Calculations on monoclinic La4N2Se3 (No. 15) with r2SCAN+rVV10 yield a 300 K lattice thermal conductivity (LTC) in the lowest-κ direction from r2SCAN Boltzmann transport calculations of 2.21 W/mK, a coherence fraction κ_C/(κ_P + κ_C) at room temperature in vdW-corrected r2SCAN of 8 %, a mean relative phonon linewidth at room temperature (dispersion-corrected r2SCAN) of 1.4 %, a lattice thermal conductivity anisotropy ratio κ_max/κ_min at room temperature (BTE, r2SCAN) of 1.28, a mean free path above which phonons carry half of the heat at room temperature (Boltzmann transport, r²SCAN) of 25.9 nm and an isotopically pure average lattice thermal conductivity at room temperature (r2SCAN, BTE) of 2.57 W/mK.
Calculations on hexagonal AcCl3 (No. 176) with r2SCAN+rVV10 yield a 300 K lattice thermal conductivity (LTC) in the lowest-κ direction from r2SCAN Boltzmann transport calculations of 2.07 W/mK, a r2SCAN BTE coherent share of κ_lat at room temperature of 5 %, an average relative linewidth ⟨Γ/ω⟩ at room temperature from the r2SCAN phonon Boltzmann equation of 2.0 %, a lattice thermal conductivity anisotropy ratio κ_max/κ_min at room temperature (BTE, r2SCAN) of 1.89, a mean free path above which phonons carry half of the heat at room temperature (Boltzmann transport, r²SCAN) of 30.0 nm and an isotopically pure average lattice thermal conductivity at room temperature (r2SCAN, BTE) of 2.70 W/mK.